Computed values

At the rSCAN level, a (100)-oriented surface of γ-TaNO (t_film = 12.4 Å) shows an EA of 4.6 eV.
According to DFT-LDA, an isolated sheet of 2H-PbI2 (N = 2 layers) has an EA of 4.2 eV.
According to hybrid DFT (HSE06), a (001) film of GeO2 (about 9 Å thick) has an EA of 5.7 eV.
According to PBE0@PBE, the (100) surface of KLiZnS2 [I-4m2] (5.9 Å film) has an EA of 2.6 eV.